Simulation summary

## AgLiNaSb [P6$_3$mc, no. 186], under biaxial strain of +1% in the (0001) plane
vdW-DF3-opt1 results
lowest zone-center optical phonon frequency (negative if imaginary): 34.77 cm⁻¹